DFT results

When the first transition state in the aqueous cleavage of the Si-O bond of Si(OH)2F-OSiH3 (a cluster model of SiO2) by water (helped by F⁻) (3 further explicit waters, etchant at 1 mol/L, associative path; at this point: Si-O forms) is calculated with B3LYP-D4/C-PCM, the r(Si–O_leaving) is 1.639 Å, the imaginary-mode frequency ν_i (magnitude) is 130 cm^-1, the forming Si–O bond distance is 2.232 Å and the entering group–reaction centre–leaving group angle is 81 °.
We ran B3LYP-D4/C-PCM on the second intermediate state on the reaction path for Si–O bond rupture by HF in water-solvated Si(OSiH3)F2-OSiH3 (cluster model for SiO2) (1 further explicit water, etchant at 1 mol/L, associative path; at this point: adduct) and found that its r(Si–O_leaving) is 1.876 Å.
When the first transition state in the aqueous cleavage of the Si-O bond of Si(OH)3-OB(OH)2 (a cluster model of borosilicate glass) by F⁻ (3 further explicit waters, etchant at 1 mol/L, associative path; at this point: Si-F forms) is calculated with B3LYP-D4/C-PCM, the r(Si–O_leaving) is 1.645 Å, the imaginary-mode frequency ν_i (magnitude) is 177 cm^-1, the forming Si–F bond distance is 2.142 Å and the entering group–reaction centre–leaving group angle is 86 °.
When the second transition state in the aqueous cleavage of the Si-O bond of SiF3-OAs(OH)2 (a cluster model of arsenic-doped oxide) by water (helped by H3PO4) (3 further explicit waters, etchant at 1 mol/L, associative path; at this point: H transfer) is calculated with B3LYP-D4/C-PCM, the r(Si–O_leaving) is 1.671 Å and the imaginary-mode frequency ν_i (magnitude) is 488 cm^-1.
When the second intermediate in the aqueous cleavage of the Si-O bond of Si(OH)2-O in the ring Si(OH)2O(SiH2O) (a cluster model of strained SiO2) by OH⁻ (3 further explicit waters, etchant at 1 mol/L, associative path; at this point: adduct) is calculated with B3LYP-D4/C-PCM, the r(Si–O_leaving) is 1.818 Å.
We ran B3LYP-D4/C-PCM on aqueous Si(OSi(OH)3)(OH)2-OSi(OH)3 (prior to attack on the bond marked by the dash) and found that its r(Si–O_leaving) is 1.627 Å.
When the first transition state in the aqueous cleavage of the Si-O bond of Si(OH)2F-OSiH3 (a cluster model of SiO2) by NH2OH (by its O) (3 further explicit waters, etchant at 1 mol/L, associative path; at this point: Si-O forms) is calculated with B3LYP-D4/C-PCM, the r(Si–O_leaving) is 1.627 Å, the imaginary-mode frequency ν_i (magnitude) is 82 cm^-1, the forming Si–O bond distance is 2.629 Å and the entering group–reaction centre–leaving group angle is 80 °.
We ran B3LYP-D4/C-PCM on the first intermediate in the aqueous cleavage of the Si-O bond of Si(OH)2F-OSi(OH)3 (a cluster model of SiO2) by water (helped by H2PO4⁻) (3 further explicit waters, etchant at 1 mol/L, associative path; at this point: adduct) and found that its r(Si–O_leaving) is 1.654 Å.
When the first transition state in the aqueous cleavage of the Si-O bond of Si(OH)2F-OSi(OH)3 (a cluster model of SiO2) by H2O2 (keeping its O-O bond) (3 further explicit waters, etchant at 1 mol/L, associative path; at this point: Si-O forms and H transfer) is calculated with B3LYP-D4/C-PCM, the r(Si–O_leaving) is 1.659 Å, the imaginary-mode frequency ν_i (magnitude) is 491 cm^-1, the forming Si–O bond distance is 1.948 Å and the entering group–reaction centre–leaving group angle is 85 °.
We ran B3LYP-D4/C-PCM on the second transition structure along the aqueous pathway for H2SO4-facilitated Si–O scission by water in SiO2 modeled as a SiF3-OSi(OH)3 cluster (3 further explicit waters, etchant at 1 mol/L, its parts already together, associative path; at this point: 2 H transfers) and found that its r(Si–O_leaving) is 1.632 Å and its imaginary-mode frequency ν_i (magnitude) is 88 cm^-1.
When the first transition state in the aqueous cleavage of the Si-O bond of Si(OH)2-O in the ring Si(OH)2O(Si(OH)2O) (a cluster model of strained SiO2) by HF2⁻ (3 further explicit waters, etchant at 1 mol/L, associative path; at this point: Si-F forms) is calculated with B3LYP-D4/C-PCM, the r(Si–O_leaving) is 1.680 Å, the imaginary-mode frequency ν_i (magnitude) is 128 cm^-1, the forming Si–F bond distance is 2.395 Å and the entering group–reaction centre–leaving group angle is 80 °.
We ran B3LYP-D4/C-PCM on the second intermediate in the aqueous cleavage of the Si-O bond of SiF2-O in the ring SiF2O(SiH2O)4 (a cluster model of SiO2) by H3PO4 (3 further explicit waters, etchant at 1 mol/L, associative path; at this point: adduct) and found that its r(Si–O_leaving) is 1.909 Å.